MS2 predicts that tetragonal Co2TiSi2 (space group I4/mmm) (remark: doubtful: it includes the strain energy of another functional's geometry) has a formation energy of -0.53 eV per atom.
r²SCAN gives InGa2B2Sb5 (space group R3m) a formation energy of 0.20 eV per atom.
HSE gives Mo4Pt3Ag (space group Cmm2) (remark: doubtful: it includes the strain energy of another functional's geometry) a formation energy of -0.08 eV per atom.
PET-OMat-S (machine-learned potential) predicts that A15 Ti3Ir (space group Pm-3n) has a formation energy of -0.61 eV per atom.
HSE gives rhombohedral HfZrTiN2 (space group R3m) a formation energy of -1.53 eV per atom.
HSE predicts that YAgOS (space group R-3m) has a formation energy of -2.11 eV per atom.
GGA-PBEsol predicts that BaZnGe (space group P63/mmc) has a formation energy of -0.51 eV per atom.
r²SCAN gives Ti3Sb (space group Cmcm) a formation energy of -0.41 eV per atom.
PBEsol+D3(BJ) gives rhombohedral InAl3N3As (space group R3m) (remark: doubtful: it includes the strain energy of another functional's geometry) a formation energy of -0.60 eV per atom.
GGA-PBEsol predicts that rhombohedral VGaO2 (space group R-3m) has a formation energy of -1.80 eV per atom.
Experimentally, Bi2O3 (P21/c) has a formation enthalpy of -577 kJ/mol (298 K). r²SCAN gives ε-Bi2O3 a formation energy of -1.28 eV per atom.
When AlAsO4 (P3121) is measured, the formation enthalpy is -1431.1 kJ/mol (298.15 K). r²SCAN predicts that monoclinic AlAsO4 (space group P2/c) has a formation energy of -2.14 eV per atom.